DFT results

CuCd2ScTe4 (I-42m) | PET-MAD-S 1.6 (machine-learned potential) | mean atomic volume: 32.6 A^3/atom
Cs2NiIClBr2 (Pm) | r²SCAN+rVV10 | mean atomic volume: 39.9 A^3/atom
ScTiFe2 (P4/mmm) | DFT (r2SCAN) (remark: doubtful) | mean atomic volume: 15.3 A^3/atom
Mg2SnSe4 (Cmc21) | DFT (r2SCAN) | mean atomic volume: 23.8 A^3/atom